Formula; Symmetry; Theory; Remark; Magnetic moment [Bohr magnetons per atom]
NOsRe3; P63mc; DFT-PBEsol; -; 0.00
AgCu2AsSe4; I-42m; HSE06+D3; -; 0.00
CdIr2Se4; Fd-3m; DFT-r2SCAN; -; 0.00
Te3Ti; P21/m; vdW-DF3-opt2; -; 0.00
Cu5(AsO4)3; C2/c; r2SCAN+U; -; 0.00
I2Sb4SrTe6; C2221; DFT-r2SCAN; -; 0.00
Au5Ba; P6/mmm; DFT-r2SCAN; -; 0.00
CoReTb; P3m1; DFT-r2SCAN; 4f moments left out; 0.00
Cu2GaZn2; P3m1; DFT-r2SCAN; -; 0.00
La2Th3BSb3; P63/mcm; DFT-r2SCAN; -; 0.00
Al7La4O24ReSr4; P-43m; DFT-r2SCAN; -; 0.00
F5ISr; Cm; PBE0; -; 0.00
La2O3; Cmc21; DFT-HSE06; -; 0.00
InNO8Zn4; P21; r2SCAN+rVV10; -; 0.00
ordered Tl2Cd0.5Zn2.5Te4; C2; DFT-r2SCAN; -; 0.00
NdO4Pa; R-3m; r2SCANh; 4f moments left out; 0.00